Simulation summary

Compound & Case & Theory & Remark & Gibbs free energy of the product complex relative to the separated reactants at 25 °C [kJ mol⁻¹] \\
\hline
aqueous cleavage of the Si-Si bond of SiH2-SiH2 in the ring SiH2(SiH2)4 (a cluster model of amorphous silicon) by F⁻ & 3 additional explicit water molecules, 1 M etchant, associative mechanism & ωB97M-V/SMD//B3LYP-D4 & this method missed its lab check & -40.6 \\
attack of aqueous F⁻, accompanied by NH4⁺, on SiGe (modeled by the Ge(SiH3)(OH)2-SiH3 cluster) with rupture of the Ge–Si bond & microsolvated by 3 additional H2O, c(preassociated etchant) = 1 mol/L, associative path & PBE0-D3(BJ)/SMD//B3LYP-D4 & this method missed its lab check & 18.8 \\
Si–N bond cleavage in the silicon oxynitride cluster model Si(OSiH3)2(NH2)-NHSiH3 by OH⁻ in aqueous solution & 3 additional explicit water molecules, 1 M etchant, associative mechanism & ωB97M-V/C-PCM//B3LYP-D4 & this method missed its lab check & -15.9 \\
Si–O bond cleavage in SiF3-OSiH3 (SiO2 cluster model) by two HF molecules in aqueous solution & microsolvated by 3 additional H2O, c(preassociated etchant) = 1 mol/L, associative path & ωB97M-V/SMD//B3LYP-D4 & this method missed its lab check & -2.8 \\